BaAu9In2 (R-3m, no. 166)
functional: DFT (r2SCAN)
states at the Fermi level: 0.34 per eV per atom

La2Zr3Ge4 (P21/c, no. 14)
functional: DFT (r2SCAN)
states at the Fermi level: 0.61 per eV per atom

Heusler Co2TiAl (Fm-3m, no. 225)
functional: DFT (r2SCAN)
states at the Fermi level: 0.25 per eV per atom

AgAuF (P3m1)
functional: DFT (r2SCAN)
states at the Fermi level: 0.12 per eV per atom